Simulation summary

BaZrN2 (space group I-42d); r²SCAN; ρ_calc: 5.48 g/cc; energy above the convex hull of competing phases: 83 meV/atom; E_coh: 5.78 eV atom⁻¹
MnFeO2(OH) (space group Cmc2_1); r2SCAN+U+rVV10; average volume per atom: 9.6 Å3/atom
SrV3NSe4 (space group Pmmn); HSE06; average volume per atom: 20.3 Å3/atom
PdHf2O6 (space group P321); r2SCAN+rVV10; ΔEf: -2.69 eV atom⁻¹
BaV3NS4 (space group P2_1); r²SCAN; ρ_calc: 3.83 g/cc; energy above the convex hull of competing phases: 101 meV/atom; E_coh: 5.08 eV atom⁻¹
MgCoTe3 (space group P2_1); r2SCAN+rVV10 (remark: the magnetic order is undecided); magnetization M: 0.20 μB/atom
TiSi2O5 (space group P1); r2SCAN+U; magnetization M: 0.00 μB/atom
Sc5MgSi (space group P2/m); r²SCAN; ΔEf: -0.28 eV atom⁻¹
C14 Mo2Co3Si, double counting: fixed, bands: r2scan, kelvin: 600; r2SCAN+DMFT at 600 K with a fixed double counting, paramagnetic; DMFT bandgap Eg in the PM phase: 0.0 eV; m*/m_band (DMFT): 1.30; largest long-time local moment (z component, paramagnetic DMFT): 0.20 μB; highest DMFT-calculated instantaneous local moment along the quantization axis: 1.76 μB
Mn7Si2O18 (space group P4_2/mnm); r2SCAN+U; energy of the lowest non-altermagnetic order relative to the lowest altermagnetic order: 1.1 meV per magnetic atom; average altermagnetic spin splitting: 0.036 eV; max. AM spin splitting: 0.24 eV
WSiC2 (space group P6_3/mmc); r²SCAN; magnetization M: 0.00 μB/atom
Fe2PdS4 (space group I4/m); r2SCAN+rVV10; ΔEf: -0.40 eV atom⁻¹